reaction Ru(cymene)* + O* → Ru(cyclo[C(C(CH3)2)CHCHC(CH3)CHCH])* + OH* on Ru(0001), cymene: p-cymene / harmonic transition-state theory on rev-vdW-DF2 (remark: this method missed its lab check on barriers; the barrier may be too low, as DFT didn't follow the whole path) / log10(k_f/s⁻¹) at 200 °C, per site at unit coverages -0.6 / log10(k_f/s⁻¹) at 300 °C, per site at unit coverages 1.8 / log10(k_f/s⁻¹) at 400 °C, per site at unit coverages 3.5 / log10 of the site-normalized backward rate constant in s⁻¹ at unit coverages, 300 °C 3.2
Mo(NH)F₂* decomposition to Mo(NH)F* + F* over Mo/N-terminated β-Mo₂N(001) / harmonic transition-state theory on optB88-vdW//rev-vdW-DF2 (remark: the same calculation in rev-vdW-DF2 missed its lab check on barriers) / lg(k_fwd/s⁻¹) at 200 °C 8.7 / lg(k_fwd/s⁻¹) at 300 °C 9.4 / lg(k_fwd/s⁻¹) at 400 °C 9.9 / log10 of the site-normalized backward rate constant in s⁻¹ at unit coverages, 300 °C 8.2
Cp-to-CHCHCHCHCH conversion on W(110) (both species adsorbed) / harmonic transition-state theory on rev-vdW-DF2 (remark: this method missed its lab check on barriers) / lg(k_fwd/s⁻¹) at 200 °C 8.3 / lg(k_fwd/s⁻¹) at 300 °C 9.1 / lg(k_fwd/s⁻¹) at 400 °C 9.6 / lg(k_rev/s⁻¹) at 300 °C 2.0
CH₂NH₂(ads) → CH₂NH(ads) + H(ads) on the Ir(111) surface / harmonic transition-state theory on RPBE//rev-vdW-DF2 / lg(k_fwd/s⁻¹) at 200 °C 1.2 / lg(k_fwd/s⁻¹) at 300 °C 3.3 / lg(k_fwd/s⁻¹) at 400 °C 4.7 / log10 of the site-normalized backward rate constant in s⁻¹ at unit coverages, 300 °C 4.5